| Formula | Case | Method | Remark | Result |
|---|---|---|---|---|
| amorphous InGaZnO4 | Ga atom (neighbours O at 1.83, 1.83, 1.87 and 1.88 Å; nearest metal Ga at 2.96 Å; 2.4 Å from the defect) at interstitial H (charge +1; as a hydroxyl; nearest metals Ga at 2.4 Å, Zn at 2.5 Å, Zn at 2.7 Å, Zn at 2.8 Å and Ga at 3.0 Å) | LAK ΔSCF on r2SCAN geometries | not checked against measurements; a learned potential made the glass; without the cell's charged background, about 0.2 eV higher per unit of positive charge | Ga 2p core-level binding energy shift relative to the Ga average in the defect-free film 0.51 eV |
| amorphous In-Ga-Zn oxide (In:Ga:Zn = 1:3:6) | Ga atom (neighbours O at 1.80, 1.81 and 1.87 Å; H at 1.65 Å; nearest metal Zn at 2.64 Å; 1.65 Å from the defect) at an O vacancy holding one H (charge +1; as H on metal; the missing O was bonded to 2 Ga and 2 Zn; nearest metals Ga at 1.9 Å, Zn at 2.1 Å, Zn at 2.5 Å, Ga at 3.0 Å and Zn at 3.1 Å) | LAK ΔSCF on r2SCAN geometries | not checked against measurements; a learned potential made the glass; without the cell's charged background, about 0.2 eV higher per unit of positive charge | Ga 2p core-level binding energy shift relative to the Ga average in the defect-free film -0.20 eV |
| a-InGaO (In:Ga = 1:1) | Ga atom (with a share of the trapped electrons; neighbours O at 1.84, 1.94 and 2.07 Å; nearest metal Ga at 2.45 Å; 1.44 Å from the defect) at an O vacancy (charge 0; the missing O was bonded to 1 In and 2 Ga; nearest metals Ga at 1.4 Å, Ga at 1.6 Å, In at 2.6 Å, In at 3.8 Å and In at 3.9 Å) | r2SCAN ΔSCF | not checked against measurements; a learned potential made the glass | Ga 2p core-level binding energy shift relative to the Ga average in the defect-free film -0.13 eV |
| amorphous In-Ga-Zn-O (In:Ga:Zn = 1:4:1) | Ga atom (neighbours O at 1.88, 1.92, 1.93 and 2.32 Å; H at 1.53 Å; nearest metal Ga at 3.08 Å; 1.53 Å from the defect) at an O vacancy holding one H (charge -1; as H on metal; the missing O was bonded to 1 In and 2 Ga; nearest metals Ga at 1.7 Å, In at 1.8 Å, Ga at 2.3 Å, Ga at 3.2 Å and Ga at 3.3 Å) | LAK ΔSCF on r2SCAN geometries | not checked against measurements; a learned potential made the glass; metals trap two of the electrons, and in HSE06 such forms are almost never as stable as charge +1; without the cell's charged background, about 0.2 eV higher per unit of positive charge | Ga 2p core-level binding energy shift relative to the Ga average in the defect-free film -0.49 eV |
| a-Al₂O₃/a-InGaZnO₄ stack | Ga atom (bonded to 3 O at 1.76 to 1.91 Å and 1 N at 2.05 Å; bonded to the added N; 4.1 Å into the amorphous InGaZnO4 from the interface) at an O vacancy with added N (charge +3; spin moment 2 μB; 2.7 Å into the amorphous InGaZnO4 from the interface) in a stack | HSE06 ΔSCF | atoms' shifts narrowly missed their lab check; one small model of the interface; the mean of any spin-split line; includes a wider rearrangement of the stack; atoms move off their sites | Ga 2p core-level shift (CLS) referenced to the same atom in the defect-free cell 0.71 eV |
| α-GaN | complex formed by substitutional In on the Ga site and a N vacancy, charge +1, atom: Ga with 3 N at 1.92 to 1.93 Å, 2.0 Å from the defect | HSE06 ΔSCF on r2SCAN geometries | such values missed their lab check, which had only other elements | Ga 2p XPS chemical shift relative to the defect-free host 0.83 eV |
| amorphous In-Ga oxide (In:Ga = 3:1) | Ga atom (neighbours O at 1.82, 1.82 and 1.84 Å; H at 1.61 Å; nearest metal Ga at 2.85 Å; 1.61 Å from the defect) at an O vacancy holding one H (charge +1; as H on metal; the missing O was bonded to 1 In and 2 Ga; nearest metals Ga at 1.8 Å, Ga at 2.2 Å, In at 2.3 Å, In at 3.2 Å and Ga at 3.2 Å) | r2SCAN ΔSCF | not checked against measurements; a learned potential made the glass; without the cell's charged background, about 0.2 eV higher per unit of positive charge | Ga 2p core-level binding energy shift relative to the Ga average in the defect-free film 0.48 eV |
| amorphous Ga₂O₃ | Ga atom (with a share of the trapped electrons; neighbours O at 1.88, 1.88 and 1.94 Å; nearest metal Ga at 2.46 Å; 1.31 Å from the defect) at an O vacancy holding one H (charge -1; as H on metal; the missing O was bonded to 3 Ga; nearest metals Ga at 1.3 Å, Ga at 1.8 Å, Ga at 2.5 Å, Ga at 3.0 Å and Ga at 3.1 Å) | r2SCAN ΔSCF | not checked against measurements; a learned potential made the glass; metals trap two of the electrons, and in HSE06 such forms are almost never as stable as charge +1; without the cell's charged background, about 0.2 eV higher per unit of positive charge | Ga 2p core-level binding energy shift relative to the Ga average in the defect-free film -0.12 eV |